Q: What does transition-state theory on r²SCAN+rVV10 give for the reaction O-H* + HfCp(OMe)3 → O-Hf(OMe)3* + CpH (HfCp(OMe)3 = (cyclopentadienyl)trimethoxohafnium) at a full inhibitor layer of aniline (bound by aniline + OH* → C6H6N* + H2O; 4.2 per nm²) on amorphous HfO2 with 6.7 OH per nm² (1.19 nm² cell, gas at 10 Pa) (remark: not checked against measurements; from a constrained structure, not a true saddle; one patch of a glass that a learned potential made; the final products' energy is unknown; with estimated vibrations)?
A: The log10 of the net rate per site in s⁻¹ at 150 °C, for this reaction in the absence of competing ones is -43.0, the log10 of the net rate per site in s⁻¹ at 250 °C, for this reaction in the absence of competing ones is -36.2 and the log10 of the net rate per site in s⁻¹ at 350 °C, for this reaction in the absence of competing ones is -31.5.

Task: estimate the transition-state theory on rev-vdW-DF2//r²SCAN+rVV10 result for the reaction [C2H2N3]* + Mo(CO)6 → [C2H2N3]Mo(CO)5* + CO at a full inhibitor layer of 1,2,4-triazole (bound by triazole → C2H2N3* + ½ H2; 5.6 per nm²), less one molecule per cell, on bare TiN(100) (1.78 nm² cell, gas at 10 Pa) (remark: not checked against measurements; from a constrained structure, not a true saddle; with estimated vibrations).
Answer: log10 of the net rate per site in s⁻¹ at 150 °C, for this reaction in the absence of competing ones -10.9, log10 of the net rate per site in s⁻¹ at 250 °C, for this reaction in the absence of competing ones -9.2 and log10 of the net rate per site in s⁻¹ at 350 °C, for this reaction in the absence of competing ones -8.0

Task: estimate the transition-state theory on optB88-vdW//r²SCAN+rVV10 result for bis(N,N'-diisopropylacetamidinato)manganese adsorbed on a-SiO2 with a surface OH coverage of 4.1 per nm² (supercell area of 1.45 nm²) (remark: not checked against measurements; one patch of a glass that a learned potential made; the slab has a lower form).
Answer: Arrhenius activation energy of molecular desorption at 250 °C 2.06 eV, log10 k_des (k_des in s⁻¹) for desorption of the intact molecule at 150 °C -2.9, log10 k_des (k_des in s⁻¹) for desorption of the intact molecule at 250 °C 1.8, log10 k_des (k_des in s⁻¹) for desorption of the intact molecule at 350 °C 4.9 and log10 k_des (k_des in s⁻¹) for desorption of the intact molecule at 450 °C 7.2